DFT results

| Crystal | Symmetry | Method | Result |
|---|---|---|---|
| KGdPdO<sub>3</sub> | C2/m | r2SCAN meta-GGA | largest atomic spin magnetic moment 6.747 Bohr magnetons |
| Sc<sub>2</sub>FeAu | P4/mmm | DFT-LDA | D(E) averaged from about 0.4 eV below to about 0.4 eV above E<sub>F</sub> 0.670 states/eV per atom |